Computed values

Calculations on Te₂Se (R3m) ((0001) biaxial strain, ε = +1.2%) with r2SCAN+D3(BJ) yield a strain component in the direction normal to (0001) of -1.053 %.
With GGA-PBEsol, we obtain for ZrPtSi (Pnma) a ΔEf of -1.24 eV atom⁻¹.